Calculated properties

Within r2SCAN+D4, SiH3I [P21/c] is found to have a density of 2.67 g/cm³.
Within r2SCAN+rVV10, PbRbBr3 [Cmcm, no. 63] is found to have a density of 4.98 g/cm³ and a cohesive energy of 3.11 eV/atom.
Within PBE, InGd3 [Pm-3m, no. 221] is found to have a density of 8.28 g/cm³, an energy above competing phases of -15 meV/atom, a cohesive energy of 3.65 eV/atom and a states at Fermi level of 0.66 per eV per atom.
Within LDA, Th7Co3 [P63mc] is found to have a density of 12.70 g/cm³ and a states at Fermi level of 1.13 per eV per atom.